| compound | system | functional | remark | ⁶⁷Zn NQCC (C_Q) [MHz] |
|---|---|---|---|---|
| low-density amorphous InGaZnO4 (5.53 g/cm³) | Zn atom (bonded to 4 O; 3.89 Å from the defect) at an O vacancy (charge 0; the missing O was bonded to 2 In and 1 Ga; nearest metals In at 1.9 Å, In at 2.0 Å, Ga at 2.9 Å, Zn at 3.9 Å and Zn at 4.0 Å) | LAK on r2SCAN geometries | such values missed their lab check; a learned potential made the glass | -7.2 |